Q: What does r2SCAN give for an O atom (bonded to 1 Ga and 2 Zn; 3.33 Å from the defect) at an O vacancy holding one H (charge +1; as H on metal; the missing O was bonded to 2 Ga and 2 Zn; nearest metals Ga at 1.8 Å, Ga at 1.9 Å, Zn at 2.6 Å, Zn at 3.3 Å and Zn at 3.6 Å) in underdense amorphous InGaZnO$_{4}$ of density 5.24 g/cm³ (remark: such values missed their lab check; a learned potential made the glass)?
A: The ¹⁷O quadrupolar coupling constant C_Q is -3.34 MHz and the electric field gradient asymmetry parameter is 0.86.